Calculated properties

formula	symmetry	case	method	result	measured
SrMn2S4	Fdd2	at 600 K	r²SCAN	lattice thermal conductivity (k_L) 1.3 W/m·K; isotopically pure lattice thermal conductivity 1.3 W/m·K; polycrystalline lattice thermal conductivity (100 nm grain size) 1.0 W/m·K; lattice thermal diffusivity 0.69 mm²/s; isochoric heat capacity Cv 1.84 MJ/(m³ K); mode-heat-capacity-weighted average anharmonic linewidth as a percentage of frequency 4.5	-
double perovskite LiLa2NbO6	-	at 300 K	r²SCAN	lattice thermal conductivity (k_L) 2.0 W/m·K; isotopically pure lattice thermal conductivity 2.0 W/m·K; polycrystalline lattice thermal conductivity (100 nm grain size) 1.7 W/m·K; lattice thermal diffusivity 0.77 mm²/s; isochoric heat capacity Cv 2.60 MJ/(m³ K); mode-heat-capacity-weighted average anharmonic linewidth as a percentage of frequency 5.4	-
CuRuF6	P-1	at 600 K	r²SCAN	lattice thermal conductivity (k_L) 2.7 W/m·K; isotopically pure lattice thermal conductivity 2.7 W/m·K; polycrystalline lattice thermal conductivity (100 nm grain size) 2.4 W/m·K; lattice thermal diffusivity 0.84 mm²/s; isochoric heat capacity Cv 3.17 MJ/(m³ K); mode-heat-capacity-weighted average anharmonic linewidth as a percentage of frequency 6.6	-
La2MnTiO6	P21/c	at 300 K	r2SCAN+U	lattice thermal conductivity (k_L) 3.4 W/m·K; isotopically pure lattice thermal conductivity 3.4 W/m·K; polycrystalline lattice thermal conductivity (100 nm grain size) 2.4 W/m·K; lattice thermal diffusivity 1.3 mm²/s; isochoric heat capacity Cv 2.66 MJ/(m³ K); mode-heat-capacity-weighted average anharmonic linewidth as a percentage of frequency 3.6	-
NaErS2	R-3m	at 300 K	r²SCAN	a-axis lattice thermal conductivity 5.5 W/m·K; LTC along the b-axis 5.5 W/m·K; lattice thermal conductivity along the c axis 2.2 W/m·K	-
B2S2O9	C2	at 300 K	r2SCAN+rVV10	lattice thermal conductivity (k_L) 12 W/m·K; isotopically pure lattice thermal conductivity 12 W/m·K; polycrystalline lattice thermal conductivity (100 nm grain size) 9.1 W/m·K; lattice thermal diffusivity 5.7 mm²/s; isochoric heat capacity Cv 2.12 MJ/(m³ K); mode-heat-capacity-weighted average anharmonic linewidth as a percentage of frequency 0.87	-
HfZrO4	P-4m2	at 300 K	r²SCAN	lattice thermal conductivity (k_L) 3.5 W/m·K; isotopically pure lattice thermal conductivity 3.5 W/m·K; polycrystalline lattice thermal conductivity (100 nm grain size) 3.4 W/m·K; lattice thermal diffusivity 1.3 mm²/s; isochoric heat capacity Cv 2.81 MJ/(m³ K); mode-heat-capacity-weighted average anharmonic linewidth as a percentage of frequency 7.1	-
ZrO2	Pnma	at 300 K	r²SCAN	a-axis lattice thermal conductivity 10 W/m·K; LTC along the b-axis 15 W/m·K; lattice thermal conductivity along the c axis 12 W/m·K	ZrO2 (fluorite, Fm-3m): thermal conductivity = 2.1 W/(m K); ZrO2 (phase not stated): thermal conductivity = 2 W/(m K) (typical value)
AlWO4	C2/m	at 600 K	r2SCAN+U	lattice thermal conductivity (k_L) 14 W/m·K; isotopically pure lattice thermal conductivity 14 W/m·K; polycrystalline lattice thermal conductivity (100 nm grain size) 9.7 W/m·K; lattice thermal diffusivity 3.7 mm²/s; isochoric heat capacity Cv 3.75 MJ/(m³ K); mode-heat-capacity-weighted average anharmonic linewidth as a percentage of frequency 2.2	-
SrZn2N2	P-3m1	at 600 K	r²SCAN	lattice thermal conductivity (k_L) 4.0 W/m·K; isotopically pure lattice thermal conductivity 4.1 W/m·K; polycrystalline lattice thermal conductivity (100 nm grain size) 3.3 W/m·K; lattice thermal diffusivity 1.4 mm²/s; isochoric heat capacity Cv 2.96 MJ/(m³ K); mode-heat-capacity-weighted average anharmonic linewidth as a percentage of frequency 7.6	-
Ge2V2O7	C2/c	at 300 K	r2SCAN+U	a-axis lattice thermal conductivity 5.1 W/m·K; LTC along the b-axis 5.8 W/m·K; lattice thermal conductivity along the c axis 6.1 W/m·K	-
RbBe2P3O10	C2/c	at 300 K	r²SCAN	lattice thermal conductivity (k_L) 2.4 W/m·K; isotopically pure lattice thermal conductivity 2.4 W/m·K; polycrystalline lattice thermal conductivity (100 nm grain size) 2.1 W/m·K; lattice thermal diffusivity 1.3 mm²/s; isochoric heat capacity Cv 1.87 MJ/(m³ K); mode-heat-capacity-weighted average anharmonic linewidth as a percentage of frequency 1.8	-